- B5Bi2As2Sb (space group R3m): MACE-MPA-0 (machine-learned potential) c44 41.23 GPa, ν_VRH 0.311, aggregate compressional wave velocity VP 4.928 km/s, transverse elastic wave velocity in the polycrystal 2.582 km/s, Debye temperature from elastic constants 332.5 K
- Cu2GaZn3 (space group P-4m2): MACE-MPA-0 (machine-learned potential) c44 18.76 GPa, ν_VRH 0.417, aggregate compressional wave velocity VP 3.628 km/s, transverse elastic wave velocity in the polycrystal 1.367 km/s, Debye temperature from elastic constants 181.8 K
- Y4C3 (space group I-43d): PBEsol c44 28.86 GPa, ν_VRH 0.338, aggregate compressional wave velocity VP 4.820 km/s, transverse elastic wave velocity in the polycrystal 2.384 km/s, Debye temperature from elastic constants 311.0 K
- WSiGe (space group P3212): BEEF-vdW c44 114.1 GPa, ν_VRH 0.240, aggregate compressional wave velocity VP 5.713 km/s, transverse elastic wave velocity in the polycrystal 3.341 km/s, Debye temperature from elastic constants 452.5 K
- GaB3N3As (space group P3m1): PET-OMAD-S (machine-learned potential) c44 127.0 GPa, ν_VRH 0.298, Vickers hardness predicted by an empirical model 15.23 GPa, aggregate compressional wave velocity VP 8.372 km/s, transverse elastic wave velocity in the polycrystal 4.490 km/s, Debye temperature from elastic constants 715.4 K
- GdOH (space group P4/nmm): SevenNet-0 (machine-learned potential) c44 61.27 GPa, ν_VRH 0.304, aggregate compressional wave velocity VP 5.097 km/s, transverse elastic wave velocity in the polycrystal 2.706 km/s, Debye temperature from elastic constants 397.8 K
- VRh3Ga2 (space group P4/mmm): PET-OMat-S (machine-learned potential) c44 96.67 GPa, ν_VRH 0.320, aggregate compressional wave velocity VP 5.428 km/s, transverse elastic wave velocity in the polycrystal 2.791 km/s, Debye temperature from elastic constants 386.7 K
- PbSn2Te3 (space group P-3m1): PBEsol c44 49.36 GPa, ν_VRH 0.233, aggregate compressional wave velocity VP 3.472 km/s, transverse elastic wave velocity in the polycrystal 2.048 km/s, Debye temperature from elastic constants 213.1 K